Simulation summary

Zr4Zn3 (P6/mmm) / DFT (r2SCAN) / ω_p 3.58 eV / root-mean-square Fermi velocity 3.22 ×10⁵ m/s / ρ·λ 13.2 ×10⁻¹⁶ Ω m² / smallest intraband plasma frequency 3.09 eV / largest principal plasma frequency 3.80 eV / ρλ along the most favorable axis 12.1 ×10⁻¹⁶ Ω m²
Ti2Te3 (R-3c) / r2SCAN+rVV10 / ω_p 0.87 eV / root-mean-square Fermi velocity 1.49 ×10⁵ m/s / ρ·λ 104 ×10⁻¹⁶ Ω m² / smallest intraband plasma frequency 0.76 eV / largest principal plasma frequency 1.06 eV / ρλ along the most favorable axis 71.9 ×10⁻¹⁶ Ω m²